{"compound": "CdSnSbP", "space_group": "I2₁2₁2₁", "method": "HSE06 + SOC", "conduction-band effective mass along the lightest axis [m_0]": 0.042, "electron effective mass along the heaviest direction [m_0]": 0.051, "electron density-of-states effective mass [m_0]": 0.039, "effective conduction band density of states (300 K) [per cm³]": 1.9e+17, "valence-band hole effective mass [m_0]": 0.27, "smallest eigenvalue of the hole effective mass tensor [m_0]": 0.20}
{"compound": "PbO₂", "space_group": "Pnma", "method": "HSE06 + SOC", "conduction-band effective mass along the lightest axis [m_0]": 0.12, "electron effective mass along the heaviest direction [m_0]": 0.14, "electron density-of-states effective mass [m_0]": 0.13, "effective conduction band density of states (300 K) [per cm³]": 1.1e+18, "valence-band hole effective mass [m_0]": 3.6, "smallest eigenvalue of the hole effective mass tensor [m_0]": 2.3}
{"compound": "Ba₂Nb₁₅O₃₂", "space_group": "R3̄", "method": "HSE06", "conduction-band effective mass along the lightest axis [m_0]": 1.4, "electron effective mass along the heaviest direction [m_0]": 3.1, "electron density-of-states effective mass [m_0]": 2.4, "effective conduction band density of states (300 K) [per cm³]": 9.4e+19, "valence-band hole effective mass [m_0]": 1.1, "smallest eigenvalue of the hole effective mass tensor [m_0]": 0.65}
{"compound": "Si2Se", "space_group": "Cmcm", "method": "HSE06", "conduction-band effective mass along the lightest axis [m_0]": 0.14, "electron effective mass along the heaviest direction [m_0]": 22, "electron density-of-states effective mass [m_0]": 0.86, "effective conduction band density of states (300 K) [per cm³]": 2e+19, "valence-band hole effective mass [m_0]": 0.32, "smallest eigenvalue of the hole effective mass tensor [m_0]": 0.15}
{"compound": "stannite Cu₂HgGeTe₄", "space_group": "I4̄2m", "method": "HSE06 + SOC", "conduction-band effective mass along the lightest axis [m_0]": 0.17, "electron effective mass along the heaviest direction [m_0]": 0.19, "electron density-of-states effective mass [m_0]": 0.25, "effective conduction band density of states (300 K) [per cm³]": 3.2e+18, "valence-band hole effective mass [m_0]": 0.38, "smallest eigenvalue of the hole effective mass tensor [m_0]": 0.34}
{"compound": "FeSb₂O₆", "space_group": "P4₂/mnm", "method": "HSE06", "conduction-band effective mass along the lightest axis [m_0]": 0.27, "electron effective mass along the heaviest direction [m_0]": 0.31, "electron density-of-states effective mass [m_0]": 0.29, "effective conduction band density of states (300 K) [per cm³]": 3.9e+18, "valence-band hole effective mass [m_0]": 8.5, "smallest eigenvalue of the hole effective mass tensor [m_0]": 4.2}
{"compound": "HgInAsSe", "space_group": "R3m", "method": "HSE06 + SOC", "conduction-band effective mass along the lightest axis [m_0]": 0.028, "electron effective mass along the heaviest direction [m_0]": 0.036, "electron density-of-states effective mass [m_0]": 0.026, "effective conduction band density of states (300 K) [per cm³]": 1e+17, "valence-band hole effective mass [m_0]": 0.32, "smallest eigenvalue of the hole effective mass tensor [m_0]": 0.24}
{"compound": "GdBi₄O₈", "space_group": "Cm", "method": "HSE06", "conduction-band effective mass along the lightest axis [m_0]": 0.39, "electron effective mass along the heaviest direction [m_0]": 8.9, "electron density-of-states effective mass [m_0]": 2.1, "effective conduction band density of states (300 K) [per cm³]": 7.6e+19, "valence-band hole effective mass [m_0]": 0.93, "smallest eigenvalue of the hole effective mass tensor [m_0]": 0.36}
{"compound": "stannite-type Cu₂ZnSnSe₄", "method": "HSE06 + SOC", "conduction-band effective mass along the lightest axis [m_0]": 0.096, "electron effective mass along the heaviest direction [m_0]": 0.097, "electron density-of-states effective mass [m_0]": 0.086, "effective conduction band density of states (300 K) [per cm³]": 6.4e+17, "valence-band hole effective mass [m_0]": 0.67, "smallest eigenvalue of the hole effective mass tensor [m_0]": 0.64}
{"compound": "BiTe2", "space_group": "C2/m", "method": "HSE06 + SOC", "conduction-band effective mass along the lightest axis [m_0]": 0.053, "electron effective mass along the heaviest direction [m_0]": 0.69, "electron density-of-states effective mass [m_0]": 0.17, "effective conduction band density of states (300 K) [per cm³]": 1.7e+18, "valence-band hole effective mass [m_0]": 0.18, "smallest eigenvalue of the hole effective mass tensor [m_0]": 0.13}
{"compound": "BaCuN", "space_group": "C2/c", "method": "HSE06 + SOC", "conduction-band effective mass along the lightest axis [m_0]": 0.24, "electron effective mass along the heaviest direction [m_0]": 0.48, "electron density-of-states effective mass [m_0]": 0.31, "effective conduction band density of states (300 K) [per cm³]": 4.3e+18, "valence-band hole effective mass [m_0]": 1.3, "smallest eigenvalue of the hole effective mass tensor [m_0]": 0.85}
{"compound": "Cu₃Mn(PO₄)₄", "space_group": "Pm", "method": "HSE06", "conduction-band effective mass along the lightest axis [m_0]": 0.30, "electron effective mass along the heaviest direction [m_0]": 33, "electron density-of-states effective mass [m_0]": 1.3, "effective conduction band density of states (300 K) [per cm³]": 3.6e+19, "valence-band hole effective mass [m_0]": 1.5, "smallest eigenvalue of the hole effective mass tensor [m_0]": 0.50}
{"compound": "Bi₂Te₃", "space_group": "C2/m", "method": "HSE06 + SOC", "conduction-band effective mass along the lightest axis [m_0]": 0.084, "electron effective mass along the heaviest direction [m_0]": 0.33, "electron density-of-states effective mass [m_0]": 0.35, "effective conduction band density of states (300 K) [per cm³]": 5.1e+18, "valence-band hole effective mass [m_0]": 0.21, "smallest eigenvalue of the hole effective mass tensor [m_0]": 0.14, "lab value": "Bi2Te3 (R-3m): hole mass = 0.21 m_e (300 K); Bi2Te3 (tetradymite, R-3m): electron mass = 0.58 m_e (density-of-states)"}
{"compound": "Cu3AsSe2S2", "space_group": "C2", "method": "HSE06 + SOC", "conduction-band effective mass along the lightest axis [m_0]": 0.34, "electron effective mass along the heaviest direction [m_0]": 0.47, "electron density-of-states effective mass [m_0]": 0.58, "effective conduction band density of states (300 K) [per cm³]": 1.1e+19, "valence-band hole effective mass [m_0]": 0.58, "smallest eigenvalue of the hole effective mass tensor [m_0]": 0.39}
{"compound": "Sr₃ZnRhO₆", "space_group": "R3̄c", "method": "HSE06", "conduction-band effective mass along the lightest axis [m_0]": 4.1, "electron effective mass along the heaviest direction [m_0]": 5.4, "electron density-of-states effective mass [m_0]": 4.8, "effective conduction band density of states (300 K) [per cm³]": 2.6e+20, "valence-band hole effective mass [m_0]": 2.2, "smallest eigenvalue of the hole effective mass tensor [m_0]": 1.2}
{"compound": "Nb₃VS₆", "space_group": "P6₃22", "method": "HSE06", "conduction-band effective mass along the lightest axis [m_0]": 1.7, "electron effective mass along the heaviest direction [m_0]": 3.2, "electron density-of-states effective mass [m_0]": 4.4, "effective conduction band density of states (300 K) [per cm³]": 2.3e+20, "valence-band hole effective mass [m_0]": 0.14, "smallest eigenvalue of the hole effective mass tensor [m_0]": 0.10}
{"compound": "HgCd₅O₆", "space_group": "C2/m", "method": "HSE06 + SOC", "conduction-band effective mass along the lightest axis [m_0]": 0.15, "electron effective mass along the heaviest direction [m_0]": 0.16, "electron density-of-states effective mass [m_0]": 0.15, "effective conduction band density of states (300 K) [per cm³]": 1.5e+18, "valence-band hole effective mass [m_0]": 1.2, "smallest eigenvalue of the hole effective mass tensor [m_0]": 0.62}
{"compound": "HgCdSe2", "space_group": "R3m", "method": "HSE06 + SOC", "conduction-band effective mass along the lightest axis [m_0]": 0.051, "electron effective mass along the heaviest direction [m_0]": 0.058, "electron density-of-states effective mass [m_0]": 0.047, "effective conduction band density of states (300 K) [per cm³]": 2.6e+17, "valence-band hole effective mass [m_0]": 0.66, "smallest eigenvalue of the hole effective mass tensor [m_0]": 0.58}
{"compound": "hexagonal GeSb4Te7", "space_group": "P-3m1", "method": "HSE06 + SOC", "conduction-band effective mass along the lightest axis [m_0]": 0.066, "electron effective mass along the heaviest direction [m_0]": 1.9, "electron density-of-states effective mass [m_0]": 0.12, "effective conduction band density of states (300 K) [per cm³]": 1.1e+18, "valence-band hole effective mass [m_0]": 0.078, "smallest eigenvalue of the hole effective mass tensor [m_0]": 0.054, "lab value": "hole mass = 0.46 m_e (conductivity mass, strongly degenerate p-type)"}
{"compound": "AgCuHgSnS4", "space_group": "I-4", "method": "HSE06 + SOC", "conduction-band effective mass along the lightest axis [m_0]": 0.12, "electron effective mass along the heaviest direction [m_0]": 0.13, "electron density-of-states effective mass [m_0]": 0.11, "effective conduction band density of states (300 K) [per cm³]": 9.6e+17, "valence-band hole effective mass [m_0]": 0.93, "smallest eigenvalue of the hole effective mass tensor [m_0]": 0.92}
{"compound": "BiIrO₄", "space_group": "P2₁/c", "method": "HSE06", "conduction-band effective mass along the lightest axis [m_0]": 0.83, "electron effective mass along the heaviest direction [m_0]": 1.6, "electron density-of-states effective mass [m_0]": 1.5, "effective conduction band density of states (300 K) [per cm³]": 4.5e+19, "valence-band hole effective mass [m_0]": 0.87, "smallest eigenvalue of the hole effective mass tensor [m_0]": 0.46}
{"compound": "AgCuHgGeSe₄", "space_group": "I4̄", "method": "HSE06 + SOC", "conduction-band effective mass along the lightest axis [m_0]": 0.062, "electron effective mass along the heaviest direction [m_0]": 0.067, "electron density-of-states effective mass [m_0]": 0.056, "effective conduction band density of states (300 K) [per cm³]": 3.4e+17, "valence-band hole effective mass [m_0]": 0.67, "smallest eigenvalue of the hole effective mass tensor [m_0]": 0.62}
{"compound": "V₃S₄", "space_group": "P6₃/m", "method": "HSE06", "conduction-band effective mass along the lightest axis [m_0]": 1.9, "electron effective mass along the heaviest direction [m_0]": 3.5, "electron density-of-states effective mass [m_0]": 3.3, "effective conduction band density of states (300 K) [per cm³]": 1.5e+20, "valence-band hole effective mass [m_0]": 3.6, "smallest eigenvalue of the hole effective mass tensor [m_0]": 3.3}
{"compound": "Fe2VSe4", "space_group": "C2/m", "method": "HSE06", "conduction-band effective mass along the lightest axis [m_0]": 0.20, "electron effective mass along the heaviest direction [m_0]": 8.4, "electron density-of-states effective mass [m_0]": 0.96, "effective conduction band density of states (300 K) [per cm³]": 2.4e+19, "valence-band hole effective mass [m_0]": 0.23, "smallest eigenvalue of the hole effective mass tensor [m_0]": 0.12}